formula, symmetry, case, theory, remark, result
4H-silicon carbide, #186, "Be on the C site (Be_C), 4H polytype, charge +1, spin 3/2, on the quasi-cubic site of C, about C3v symmetry, nucleus: Si with 4 C at 1.87 to 1.90 Å, 4.76 Å from the atom with the most spin, mean of 3 alike", r2SCAN on HSE06 geometries, this charge is never the stable one, net spin within the atom's Voronoi cell 0.017 electrons
monoclinic HfO2, P21/c, "Lu on Hf's site next to interstitial Li, charge +1, spin 1/2, about C1 symmetry, nucleus: Lu with 7 O at 2.18 to 2.31 Å and 1 Li at 2.60 Å, part of the defect, 2.31 Å from the atom with the most spin", HSE, -, net spin within the atom's Voronoi cell -0.003 electrons; site-projected net spin of s character (PAW sphere) -0.001 electrons; p-orbital spin population in the atom's PAW sphere -0.001 electrons; d-projected spin magnetization within the atom's PAW sphere -0.007 electrons; f-projected spin magnetization within the atom's PAW sphere 0.004 electrons